According to GGA-PBEsol, intermetallic Hf2NbTl (#63) has a computed band gap of 0.00 eV.